First-principles data

Pt on Si's site near the interface of SiO2 on Si(001) (model 3) (at a depth of 3.4 Å in the Si from interface 1) was studied in r2SCAN (remark: one site in one model; shallow levels aren't counted), where its equilibrium charge state at EF = E_VBM of Si equals 0.00 e and its stable charge state with the Fermi level at the conduction band minimum of Si equals -1 e.